Computed values

At the r2SCAN on HSE06 geometries level, substitutional Ir on the Si site in alpha-quartz SiO2 (P3_221) (charge -1, spin 1, about C2 symmetry, nucleus: O with 2 Si at 1.60 to 1.62 Å, 4.34 Å from the atom with the most spin, mean of 2 alike) shows a nuclear quadrupole coupling constant of ¹⁷O of -4.72 MHz and a spin-up minus spin-down electron count in the atom's Voronoi cell of 0.004 electrons.
According to PBEsol at r2SCAN's lattice, a missing O atom adjacent to substitutional Si on the La site in hexagonal La2O3 (P-3m1) (charge +2, at a 6-fold site of O, C1 but nearly Cs symmetry, local vibrational mode: the 2nd highest of 4, mainly a stretch of O-Si) (remark: its lab check passed, but had no case like this) has a mode frequency (harmonic) of 826 cm^-1.
According to BEEF-vdW on rev-vdW-DF2 geometries, an ordered monolayer of the thiol C12H10S (R-SH → RS* + ½ H2, R = biphenyl-4-yl) on clean NiAl(110) (areal density 4.33 nm⁻², 2-molecule supercell) (remark: this kind of calculation missed its lab check; such changes were mostly too negative) has a Φ_coated − Φ_uncoated of -1.33 eV.
At the HSE06 level, substitutional Ba on the Hf site in monoclinic HfO2 (charge -1, spin 1/2, about C1 symmetry, nucleus: Hf with 7 O at 2.00 to 2.75 Å, 2.75 Å from the atom with the most spin) (remark: this charge is never the stable one; the isotropic part lacks core polarization) shows a ¹⁷⁷Hf isotropic hyperfine parameter a_iso of -15.3 MHz and an axial part (A∥ − A_iso)/2 of the ¹⁷⁷Hf hyperfine tensor of 0.33 MHz.
According to r²SCAN, O interstitial defect in the vicinity of the monoclinic HfO2(001)/a-SiO2 interface (0.3 Å into the monoclinic HfO2 from interface 2, bonded to 2 O at charge +2, bonded to 2 Hf + 1 Si at charge -2) (remark: one site in one model; the same calculation in HSE06 missed its lab check) has a trap level E_t(0/-2) above E_V of monoclinic HfO2 of 1.69 eV.
According to HSE06, an O vacancy near the interface of nitrided SiO2 on 4H-SiC(11-20) (2.0 Å into the amorphous SiO2 from interface 1, at a site bonded to 2 Si) (remark: one site in one model) has a M_tot (spin) for charge state 0 of 0.00 μ_B and a smallest Si-Si interatomic distance across the vacant site (charge state 0) of 2.43 angstrom.
At the level of a mean-field microkinetic model on rev-vdW-DF2 (worse than guessing on published processes), thermal ALD of TaN on N-terminated ε-TaN(10-11) from Ta(N(CH3)2)5, then (CH3)2NNH2 (doses: 10 Pa for 2 s then 100 Pa for 10 s, with 5 s purges) (remark: this model missed its lab check; the model lacks some of a nitride's states, so a lack of growth may be false; the model has no sink for the precursor's carbon, so any that stays limits growth; no growth of TaN; that may be false, as this functional puts deposition too far uphill) shows a net N loading per cycle at T = 100 °C of 0.00 atoms/nm² and a net Ta loading per cycle at T = 100 °C of 0.00 atoms/nm².
According to r²SCAN, PtAl2 (Fm-3m) (CaF2-type, tensile loading along [100] at a fixed hydrostatic tensile stress of 2 GPa, remaining stresses relaxed, σ and ε referenced to the hydrostatic state) (remark: past the first instability in r2SCAN) has a smallest Christoffel matrix eigenvalue ρv² over all directions at 10% tensile strain of -4.0 GPa, a smallest Christoffel matrix eigenvalue ρv² over all directions at 12.5% tensile strain of -14.0 GPa, a smallest Christoffel matrix eigenvalue ρv² over all directions at 20% tensile strain of -34.5 GPa, a smallest Christoffel matrix eigenvalue ρv² over all directions at 30% tensile strain of -58.6 GPa and a smallest Christoffel matrix eigenvalue ρv² over all directions at 45% tensile strain of -27.6 GPa.
According to RPBE//rev-vdW-DF2, N2 adsorbed on a (111) rhodium surface already carrying 1.9 ethylcyclopentadienyl ligands per square nanometer (in-plane cell area 1.57 nm²) (remark: the same calculation in rev-vdW-DF2 missed its lab check on clean surfaces) has an adsorption energy ΔE_ads (exothermic negative) of -0.04 eV.
At the rev-vdW-DF2 level, solid V(C5H5)2F (molecular crystal, space group P2/c, 4 formula units per primitive cell) (remark: this method missed its lab check on differences between like compounds; melting and decomposition are ignored; this method overstates metal-organics' vapor pressures, on average over tenfold; this functional's sublimation energies depend on the pseudopotentials) shows a base-10 logarithm of the vapor pressure in Pa at 25 °C of -1.8, a base-10 logarithm of the vapor pressure in Pa at 50 °C of -0.4, a base-10 logarithm of the vapor pressure in Pa at 100 °C of 1.7, a base-10 logarithm of the vapor pressure in Pa at 150 °C of 3.3 and a sublimation point at 1 Torr of 384 K.
According to r2SCAN ΔSCF, a Ga atom (neighbours O at 1.86, 1.91, 1.93 and 1.98 Å; H at 1.80 Å; nearest metal Ga at 2.74 Å; 1.8 Å from the defect) at an O vacancy holding two H (charge +2; as one H on metal and a hydroxyl; the missing O was bonded to 1 In and 2 Ga; nearest metals Ga at 1.8 Å, Ga at 1.9 Å, In at 2.3 Å, Ga at 3.1 Å and Ga at 3.3 Å) in amorphous In-Ga oxide (In:Ga = 1:5) (remark: not checked against measurements; a learned potential made the glass; without the cell's charged background, about 0.2 eV higher per unit of positive charge) has a Ga 2p core-level binding energy shift relative to the Ga average in the defect-free film of 0.34 eV.
According to r2SCAN molecular dynamics, the recoil ejection of SiH2 from the surface of pristine Si(100) in the p(2×2) buckled-dimer reconstruction after an uptake of 5.1 HBr nm⁻² (T = 0 K, supercell area 1.18 nm², one trajectory following a 6.18 eV outward normal recoil of the whole SiH2 species, with its Si atom 2.05 Å deeper than the topmost atom and 2 Si–Si bonds to the surface) has a SiH2 kinetic energy perpendicular to the surface at 8.63 fs of 5.21 eV, a SiH2 kinetic energy perpendicular to the surface at 18.73 fs of 3.34 eV, a SiH2 kinetic energy perpendicular to the surface at 31.42 fs of 1.63 eV, a SiH2 kinetic energy perpendicular to the surface at 48.87 fs of 0.73 eV, a SiH2 kinetic energy perpendicular to the surface at 75.27 fs of 0.46 eV and a SiH2 kinetic energy perpendicular to the surface at 106.07 fs of 0.41 eV.